Simulation summary

baddeleyite-type TaNO, (001) surface, thickness t = 5.1 Å by HSE06@PBE → E_vac − E_VBM 7.12 eV
Ge2SbAlSe5 (No. 156), atomically thin sheet, number of layers: 1 by DFT (PBEsol) (remark: doubtful) → E_vac − E_VBM 4.56 eV
InGaAsSb (R3m), (11-20) surface, 6.6 Å film by PBEsol+D3(BJ) → E_vac − E_VBM 4.83 eV
rocksalt LiBr, (001) surface, thickness t = 8.1 Å by revPBE+D3(BJ) → E_vac − E_VBM 6.73 eV